compound; case; functional; remark; energy per atom above the bulk-metal reference [eV]; cluster binding energy per atom with respect to atoms in vacuum (> 0 if bound) [eV]
Mo3 cluster on freestanding monolayer MoS2 with one in 16 top S atoms missing; lowest-energy isomer identified, without surface reaction; rev-vdW-DF2; "the same calculation in r2SCAN+rVV10 missed its lab check; rests on an intact structure that is metastable against reacting with the surface; the flat form isn't level"; 2.45; 4.31
adsorbed Ni cluster of size n = 3 on Si(111) whose top Si atoms each carry one H; lowest energy found, reactions with the surface allowed; PBEsol; "the same calculation in r2SCAN+rVV10 missed its lab check; it reacts with the surface, and a lower structure may well be missing"; 0.56; 4.90